MACE-MPA-0 (machine-learned potential) predicts that AuTlTe2 [No. 119] (-1.5% biaxial strain in the (001) plane) (remark: without LO-TO splitting) has a highest Γ-point phonon frequency of 111 1/cm.

PBE predicts that lanthanum aluminate (LaAlO3) [No. 156] has a ΔHf of -2.7 eV per atom. Measurements on La2Al2O6 (R-3c) find a formation enthalpy of -3588 kJ/mol (298 K).

r2SCAN gives cubic CsGeI3 [Pm-3m] a calculated band gap of 0.6 eV. In the lab, CsGeI3 (phase not stated) shows a band gap of 1.6 eV (298 K, direct, p-type, approximate).

PBEsol predicts that MnCoPtNi [No. 47] (+1.5% biaxial strain in the (001) plane) has a maximum distance from Pt to its first-shell neighbors of 2.583 Å.

rev-vdW-DF2 predicts that In2SbI [P-6m2] has a density of 5.098 g/cm^3, a mean NN distance of 3.003 Å, a unit-cell edge length a of 4.214 Å, a c of 20.27 Å and an average distance from the In site to its first coordination shell of 2.986 Å.

r2SCAN predicts that Zr2Ge2SO [No. 99] has a mean atomic volume of 16 Å³/atom.

r2SCAN gives TiWN [No. 156] a calculated band gap of 0.0 eV.

PBE gives Ga2AlN2As [No. 156] a density of 5.012 g/cm^3, a mean NN distance of 2.034 Å, a unit-cell edge length a of 3.429 Å, a c of 17.53 Å and an avg. NN distance at the N site (4 neighbors) of 2.032 Å.